DFT results

crystal & system & method & remark & ⁶⁷Zn quadrupolar coupling constant C_Q [MHz] \\
\hline
InGaZnO₄ in a low-density amorphous state at 4.75 g/cm³ & Zn atom (bonded to 4 O at 1.92 to 2.07 Å), defect-free quenched configuration #4 & LAK on r2SCAN geometries & such values missed their lab check; a learned potential made the glass & 33.6 \\